formula  space group  case  functional  conduction band minimum below the vacuum level [eV]  measured
orthorhombic zinc germanium nitride  Pna2_1, orthorhombic  (100) facet, film thickness 13.8 Å  PBE  4.52  -
Nb2CO2Se  P21  (100) surface, 10.9 Å film  HSE06@PBE  5.23  -
SnSiGe  Cm  (010) surface, 4.2 Å film, hydrogen-capped  PBE0  2.47  -
tellurium-I  -  (0001) facet, film thickness 6.0 Å  HSE06@PBE  5.15  Te (P3121): electron affinity 4.6 eV
PbSbO2Br  I4mm, tetragonal  (100) facet, film thickness 7.9 Å  PBE  3.55  -
MgGeO3  C2/m  (100) surface, 6.2 Å film  HSE06  3.81  -
germanium  Ia-3, cubic  (110) facet, H-terminated 4.9 Å slab  PBE  3.26  -
magnesium germanium arsenide  Pna2_1, orthorhombic  (010) facet, film thickness 4.2 Å  PBE+D3(BJ)  4.04  -